| Compound | Case | Theory | Remark | Result |
|---|---|---|---|---|
| clean copper (111) surface | reaction [C6H6N]* + Si2Cl6 → Cl* + [C6H6N]Si(SiCl3)Cl2 at a full inhibitor layer of aniline (bound by aniline → C6H6N* + ½ H2; 5.4 per nm²), 1.48 nm² cell | rev-vdW-DF2//r2SCAN+rVV10 | not checked against measurements; a surface atom is drawn up, over an unknown barrier | reaction energy (from the separated reactants to the adsorbed products) -0.28 eV; reaction energy (from the separated reactants to the separated products) 0.53 eV |
| amorphous SiO2 with 4.1 OH/nm² | reaction O-H* + Ru(EtCp)(dmpd) → O-Ru(EtCp)* + Hdmpd (Ru(EtCp)(dmpd) = (2,4-dimethylpentadienyl)(ethylcyclopentadienyl)ruthenium) at a full inhibitor layer of (dimethylamino)trimethylsilane (bound by SiMe3(NMe2) + H* → SiC3H9* + C2H7N; 2.8 per nm²), less one molecule per cell,, 1.45 nm² cell, gas at 10 Pa | transition-state theory on ωB97M-V//r2SCAN+rVV10 | not checked against measurements; from a constrained structure, not a true saddle; one patch of a glass that a learned potential made; the slab has a lower form; the top may be a constrained point on the way into the layer; with estimated vibrations | log10 of the rate constant of the reaction from the adsorbed state in s⁻¹ (250 °C) -3.8; log10 of the reverse rate constant in s⁻¹ (250 °C) 3.3; log10 of the reaction probability per collision (250 °C) -15.0 |
| bare (100) face of TiN | reaction Ru(tmm)(CO)3 → Ru(tmm)(CO)2* + CO* (Ru(tmm)(CO)3 = tricarbonyl(trimethylenemethane)ruthenium) at a full inhibitor layer of iodoethane (bound by EtI → C2H5* + I*; 1.7 per nm²), 1.78 nm² cell | optB88-vdW//r2SCAN+rVV10 | not checked against measurements | reaction energy (from the separated reactants to the adsorbed products) -1.36 eV |
| clean ruthenium (0001) surface | reaction CoCp2 → Co(C5H5)* + C5H5* (CoCp2 = bis(cyclopentadienyl)cobalt) at a full inhibitor layer of bis(dimethylamino)dimethylsilane (bound by SiMe2(NMe2)2 → SiC6H17N2* + ½ H2; 1.9 per nm²), 1.57 nm² cell | optB88-vdW//r2SCAN+rVV10 | not checked against measurements; from a constrained structure, not a true saddle; the inhibitors move aside, over an unknown barrier | transition-state energy (relative to the separated reactants) 0.40 eV; activation barrier (from the adsorbed state) 1.25 eV; shift of the transition-state energy by the inhibitor (inhibited less uninhibited surface, each at its best site) 1.38 eV |
| amorphous Al2O3 with 7.2 OH/nm² | (cyclopentadienyl)indium adsorbed on a full inhibitor layer of aniline (bound by aniline + OH* → C6H6N* + H2O; 4.5 per nm²), less one molecule per cell,, 1.11 nm² cell | optB88-vdW//r2SCAN+rVV10 | not checked against measurements; one patch of a glass that a learned potential made; the slab has a lower form | molecular adsorption energy (negative if bound) -0.55 eV |
| clean tungsten (110) surface | reaction C8H20NSi* → CH2* + C7H18NSi* at a full inhibitor layer of butyl(dimethylamino)dimethylsilane (bound by SiMe2(nBu)(NMe2) → SiC8H20N* + ½ H2; 2.0 per nm²), 1.48 nm² cell | transition-state theory on r2SCAN+rVV10 | this method missed its lab check on layers' densities and losses; the products may lie far above their lowest places; with estimated vibrations | log10 of the reverse rate constant in s⁻¹ (250 °C) 2.8 |
| amorphous HfO2 with 6.7 OH/nm² | reaction C6H15OSi* + H2O → C6H16OSi + OH* at a full inhibitor layer of butyl(dimethylamino)dimethylsilane (bound by SiMe2(nBu)(NMe2) + H* → SiC6H15* + C2H7N; 2.5 per nm²), 1.19 nm² cell, gas at 10 Pa | transition-state theory on r2SCAN+rVV10 | this method missed its lab check on layers' densities and losses; crowded by its periodic images; one patch of a glass that a learned potential made; other bonds change too | log10 of the reverse rate constant in s⁻¹ (250 °C) 11.9 |
| bare Mo(110) | reaction Mo(CO)6 → Mo(CO)5* + CO* at a full inhibitor layer of N,N-dimethylaniline (bound by PhNMe2 → C8H10N* + ½ H2; 2.0 per nm²), 1.54 nm² cell | r2SCAN+rVV10 | not checked against measurements; from a constrained structure, not a true saddle | transition-state energy (relative to the separated reactants) -0.30 eV; activation barrier (from the adsorbed state) 0.32 eV; shift of the transition-state energy by the inhibitor (inhibited less uninhibited surface, each at its best site) 5.02 eV |